Formula  Symmetry  Method  Result
X2-Y2SiO5  C2/c  HSE06  net moment 0.00 μB per atom
GeHfO₆PbSr  F4̄3m  r²SCAN, averaged at 300 K, over all directions  mean hole mass 1.32 mₑ